crystal; space group; system; functional; calculated band-gap energy [eV]
MgHg3O4; P-1; -; r²SCAN+rVV10; 1.07
Mn-Co-Ga compound Mn2Co4Ga; Amm2, #38; -; r²SCAN; 0.00
BaLaMnF7 (barium lanthanum manganese fluoride); P21/c, #14; -; HSE06; 6.01
Mg3B6C8; C2221, #20; -; HSE06; 1.19
K3P11 (potassium phosphide); Pbcn, #60; -; HSE06; 2.59
Al2HfS5 (aluminum hafnium sulfide); P-1, #2; spin-restricted; r²SCAN+rVV10; 1.70
Fe3Ir4Si; R-3m; -; r²SCAN; 0.00
Ti3SiO; Cmcm, #63; -; r²SCAN; 0.00